Computed values

With HISS, we obtain for interstitial hydrogen near the 4H-SiC(11-20)/SiO2 interface (z = 2.2 Å into a-SiO2 (z = 0 at interface 1), nearest bonded atoms 1 O at q = +1 and 1 O at q = -1) (remark: one site in one model; includes a wider rearrangement of the stack; the defect moves or rebonds away from this site; the H stays a proton, with its electrons on the stack's own atoms; its depth differs with its charge; the same calculation in HSE06 missed its lab check) a +1/-1 trap level above the valence band edge of 4H-SiC of 3.28 eV.